First-principles data

Calculations on N on Al's site in wurtzite AlN [P63mc] (charge -2, spin 1, about Cs symmetry, nucleus: Al with 4 N at 1.88 to 1.90 Å, 5.41 Å from the atom with the most spin, mean of 2 alike) with PBEsol on HSE06 geometries (remark: the sign means little, as η is near 1) yield a ²⁷Al C<sub>Q</sub> of -2.44 MHz. With PBEsol on HSE06 geometries, we obtain for a nearest-neighbor N<sub>O</sub>–V<sub>Al</sub> pair in α-Al<sub>2</sub>O<sub>3</sub> (charge -1, spin 1/2, about C1 symmetry, nucleus: Al with 6 O at 1.84 to 1.96 Å, 2.72 Å from the atom with the most spin) a ²⁷Al C<sub>Q</sub> of 3.31 MHz and a ∫(ρ↑ − ρ↓) dV over the atom's Voronoi cell of 0.011 electrons. With PBEsol on HSE06 geometries, we obtain for Al on Zr's site in monoclinic ZrO2 [P21/c] (charge 0, spin 1/2, about C1 symmetry, nucleus: Al with 6 O at 1.86 to 2.11 Å, part of the defect, 2.11 Å from the atom with the most spin) (remark: a lower, rearranged state exists) a ²⁷Al C<sub>Q</sub> of 5.35 MHz and a ∫(ρ↑ − ρ↓) dV over the atom's Voronoi cell of -0.007 electrons. Calculations on the Al<sub>Si</sub> defect in α-quartz SiO<sub>2</sub> (charge 0, spin 1/2, about C1 symmetry, nucleus: Al with 4 O at 1.69 to 1.83 Å, part of the defect, 1.83 Å from the atom with the most spin) with DD-PBE0 on HSE06 geometries (remark: HSE06, which gave the structure, may spread the hole too far) yield a ²⁷Al C<sub>Q</sub> of 15.9 MHz and a ∫(ρ↑ − ρ↓) dV over the atom's Voronoi cell of -0.009 electrons.